Computed values

Calculations on triclinic ScAsS$_4$ [P$\bar{1}$] with G₀W₀@r2SCAN (with r2SCAN's spin-orbit coupling added) yield a calculated least direct gap by G0W0 with spin-orbit coupling of 3.19 eV and a calculated excess of the least direct gap over the band gap by G0W0 with spin-orbit coupling of 0.09 eV. Calculations on B4As3P [P-43m] with G₀W₀@r2SCAN (with r2SCAN's spin-orbit coupling added) yield a calculated least direct gap by G0W0 with spin-orbit coupling of 2.15 eV and a calculated excess of the least direct gap over the band gap by G0W0 with spin-orbit coupling of 0.15 eV. With G₀W₀@r2SCAN (with r2SCAN's spin-orbit coupling added), we obtain for rhombohedral Cs$_4$ZnSb$_2$ [R$\bar{3}$m] a calculated least direct gap by G0W0 with spin-orbit coupling of 2.04 eV and a calculated excess of the least direct gap over the band gap by G0W0 with spin-orbit coupling of 0.07 eV. With G₀W₀@r2SCAN (with r2SCAN's spin-orbit coupling added), we obtain for rhombohedral Zn$_4$InPTe$_4$ [R3m] a calculated least direct gap by G0W0 with spin-orbit coupling of 1.43 eV and a calculated excess of the least direct gap over the band gap by G0W0 with spin-orbit coupling of 0.00 eV.